[HSE06] Ca₂ScBiO₆ (Fm3̄m) (remark: doubtful): electron effective mass = 0.40 m₀
[LDA] Ba₃Cd₄Ge₂ (C2/m): electronic DOS in a window of about ±0.2 eV centered on the Fermi energy = 0.504 states/eV per atom
[optB86b-vdW] Mn₂IrCo₂PdGa₂ (P4̄m2), at 8 GPa: electronic DOS in a window of about ±0.2 eV centered on the Fermi energy = 0.372 states/eV per atom, spin polarisation in the vicinity of the Fermi level = 56.57 %, maximum site-projected spin moment = 3.200 μB
[PET-OMat-S (machine-learned potential)] LaNbB₄ (P6/mmm): lowest zone-centre optic mode frequency (negative when imaginary) = 150.6 1/cm
[SOGGA] rubidium fluoride (R3m): electron effective mass = 0.48 m₀
[MACE-MPA-0 (machine-learned potential)] Fe₅Hg (Cmmm): compression modulus = 161 GPa
[r2SCAN+rVV10] NbMoTe₄ (P3̄m1): theoretical band gap E_g = 0.0 eV
[r2SCAN+D3(BJ)] 1T-TiS2 (P-3m1): G_H = 32.21 GPa, E_VRH = 77.67 GPa, elastic constant C11 = 157.0 GPa, elastic constant C12 = 31.39 GPa, elastic constant C13 = 10.77 GPa, elastic constant C33 = 47.15 GPa
[Stillinger-Weber (force field)] Hg₃ZnSTe₃ (R3m), +3.6% shear strain between [11-20] and [0001]: ΔE vs. the undeformed cell = 1.763 meV/atom, shear component of the stress tensor = 0.519 GPa
[r2SCAN] Ti₆Co₅Fe (Immm): electronic DOS in a window of about ±0.4 eV centered on the Fermi energy = 0.563 states/eV per atom, spin polarisation in the vicinity of the Fermi level = 60.36 %, maximum site-projected spin moment = 1.464 μB
[HSE06] Mn₆SiGeC₂ (I4̄2m), +3% biaxial strain in the (001) plane, other dimensions held (remark: doubtful: it relaxed to a cell whose proportions differ from the given one's by over 8%): theoretical band gap E_g = 0.0 eV
[AM05] Zr₃In₂Ga (P4/mmm): theoretical band gap E_g = 0.0 eV
[SCAN0] Cs3SbO4 (Imm2): theoretical band gap E_g = 5.4 eV
[HSE06] KInO₂ (R3̄m): mean atomic volume = 17 A^3/atom
[r2SCAN] Cu2CdSe4 (I41/a): theoretical band gap E_g = 0.0 eV
[rVV10] C₃I₃N₃ (R3̄c), at 1.5 GPa (remark: doubtful): harmonic average of the effective mass of holes over crystal directions = 1.248 m₀